compound & symmetry & method & distance between the nearest platinum and oxygen atoms [Å] & distance between the nearest strontium and oxygen atoms [Å] \\
\hline
Sr$_{3}$PtO$_{6}$ & R-3 & r²SCAN & 1.96 & 2.46 \\